CrO₂(O₂)(OH)⁻ (aq), roughly trigonal bipyramidal, singlet, ligand bound by 2 O; ligand, in any protonation state: peroxide by ωB97M-V/SMD//B3LYP-D4 with no outer waters -> lowest Wiberg bond order from Cr to the ligand's O 0.61, highest Wiberg bond order from Cr to the ligand's O 0.70, Wiberg bond index (WBI) of the Cr–oxo bond 1.69, Wiberg index for the chromium–hydroxide bond 0.68